Task: estimate the r²SCAN ΔSCF on r²SCAN+rVV10 geometries result for an N atom (in C6H17HfN2; bonded to 2 C and Hf, and to Hf of the surface) of the adsorbed product of the step O-Hf(NEtMe)3* → O-HfH(NEtMe)2* + MeN=CHMe (earlier: Hf(NEtMe)4 binds at O-H and loses NEtMe as HNEtMe) on hydroxylated monoclinic HfO₂(-111) surface (2.3 terminal OH/nm², 2.3 bridging OH/nm²) (adsorbed at an areal density of 0.76/nm²) (remark: its lab check passed, but had no case like this; the product may have lower forms).
Answer: N 1s XPS peak position on a binding-energy scale zeroed at the adsorbate-free surface's vacuum level and calibrated with one measured line 402.97 eV

Q: What does r²SCAN ΔSCF on r²SCAN+rVV10 geometries give for a surface N atom (bonded to H and Si, and to Si of the adsorbate; donating an H bond to N; level with the adsorbate-free surface's top heavy atom) beside the adsorbed product of the step N-SiCl3* + H → N-SiCl2* + HCl (earlier: SiCl4 binds at N-H and loses Cl as HCl) on β-Si3N4(0001) with 6.0 NH2 and 6.0 NH per nm² (coverage 0.67 per nm²) (remark: its lab check passed, but had no case like this; the product may have lower forms)?
A: The N 1s XPS peak position on a binding-energy scale zeroed at the adsorbate-free surface's vacuum level and calibrated with one measured line is 401.63 eV, the N 1s relative binding energy (substrate line set to zero) is 1.21 eV, the ΔBE_initial(N 1s) vs. substrate peak is 0.99 eV and the N 1s XPS shift due to final-state effects, measured from the substrate's own peak is 0.22 eV.

Task: estimate the HSE06 ΔSCF on r²SCAN+rVV10 geometries result for an N atom (in C6H16NSi; bonded to 2 C and Si; accepting an H bond from O) of the adsorbed product of the step O-H* + SiMe3(NEt2) → O-SiMe2(NEt2)* + CH4 on SiO₂(101) (α-cristobalite, single SiOH: 4.9 nm⁻²) (adsorbed at an areal density of 0.61/nm²) (remark: its lab check passed, but had no case like this; the product may have lower forms).
Answer: N 1s XPS peak position on a binding-energy scale zeroed at the adsorbate-free surface's vacuum level and calibrated with one measured line 404.27 eV

Q: What does r²SCAN ΔSCF on r²SCAN+rVV10 geometries give for an N atom (in C2H6N; bonded to 2 C, and to 2 Ru of the surface) of the adsorbed product of the step SiMe3(NMe2) → SiMe3* + NMe2* on pristine ruthenium (0001) substrate (adsorbed at an areal density of 0.99/nm²) (remark: its lab check passed, but had no case like this; the product may have lower forms)?
A: The N 1s core-level binding energy relative to EF (calibrated against one experimental peak) is 398.38 eV.

Task: estimate the LAK ΔSCF on r²SCAN geometries result for an N atom (bonded to 5 Ta at 2.20 to 2.24 Å; in the electrode's outer plane) in a stack of amorphous HfO2 between TaN(001) electrodes (remark: atoms' shifts narrowly missed their lab check; one small model of the interface).
Answer: N 1s core-level binding energy referenced to EF and calibrated against one experimental peak 397.32 eV and N 1s core-level shift (CLS) with respect to the mean line inside the electrode -0.51 eV

Task: estimate the PBEsol ΔSCF on r²SCAN+rVV10 geometries result for an N atom (in C6H18N3Zr; bonded to 2 C and Zr, and to Al of the surface; one of 2 alike) of reacted ZrCp(NMe2)3 (split into C6H18N3Zr (on Al and O) and C5H5 (on Al)) on clean α-Al₂O₃(0001) (adsorbed at an areal density of 0.73/nm²) (remark: its lab check passed, but had no case like this; other products may be lower).
Answer: N 1s XPS peak position on a binding-energy scale zeroed at the adsorbate-free surface's vacuum level and calibrated with one measured line 403.90 eV

Q: What does HSE06 ΔSCF on r²SCAN+rVV10 geometries give for a surface N atom (bonded to H and Al, and to Mo of the adsorbate; level with the adsorbate-free surface's top heavy atom) beside the adsorbed product of the step N-H* + MoO2Cl2 → N-MoO2Cl* + HCl on AlN(10-10) fully covered with Al-NH₂ and N-H groups (one NH₂ per top Al, one H per top N) (adsorbed at an areal density of 1.08/nm²) (remark: its lab check passed, but had no case like this; the product may have lower forms)?
A: The N 1s XPS peak position on a binding-energy scale zeroed at the adsorbate-free surface's vacuum level and calibrated with one measured line is 401.38 eV and the N 1s relative binding energy (substrate line set to zero) is 0.44 eV.

Q: What does RPBE ΔSCF on r²SCAN+rVV10 geometries give for an N atom (bonded to 2 C and Hf) of intact adsorbed Hf(NMe2)4 on clean TiN(100) (adsorbed at an areal density of 0.86/nm²) (remark: its lab check passed, but had no case like this; the hole is probably overscreened in this small cell; a charge-transfer final state, so the main line may lie higher)?
A: The N 1s core-level binding energy relative to EF (calibrated against one experimental peak) is 398.84 eV and the N 1s relative binding energy (substrate line set to zero) is 1.62 eV.

Task: estimate the PBEsol ΔSCF on r²SCAN+rVV10 geometries result for an N atom (bonded to N, and to 3 Mo of the surface; one of 2 alike) of intact adsorbed N2 on pristine molybdenum (110) substrate (adsorbed at an areal density of 0.89/nm²).
Answer: N 1s core-level binding energy relative to EF (calibrated against one experimental peak) 398.63 eV

Q: What does r²SCAN ΔSCF on r²SCAN+rVV10 geometries give for an N atom (in H7NSi3; bonded to 3 Si, and to Al of the surface) of reacted trisilylamine (split into H7NSi3 (on Al and Ni) and 2 × H (on Ni)) on bare NiAl(110) (coverage 1.08 per nm²) (remark: its lab check passed, but had no case like this; other products may be lower)?
A: The N 1s core-level binding energy relative to EF (calibrated against one experimental peak) is 397.73 eV.

Task: estimate the RPBE ΔSCF on r²SCAN+rVV10 geometries result for an N atom (bonded to 2 C and Ta; one of 3 alike) of intact adsorbed Ta(NMe2)5 on clean RuAl(110) (adsorbed at an areal density of 1.00/nm²) (remark: its lab check passed, but had no case like this; at best metastable, as a reacted form is lower).
Answer: N 1s core-level binding energy relative to EF (calibrated against one experimental peak) 397.89 eV

Task: estimate the PBEsol ΔSCF on r²SCAN+rVV10 geometries result for an N atom (bonded to 2 C and Zr; N-C 1.37 to 1.45 Å, N-Zr 2.15 Å; one of 2 alike) of intact adsorbed ZrCp(NMe2)3 on Ir(111), with a quarter layer of O in fcc hollows (2×2) (coverage 0.98 per nm²) (remark: its lab check passed, but had no case like this).
Answer: N 1s core-level binding energy relative to EF (calibrated against one experimental peak) 397.58 eV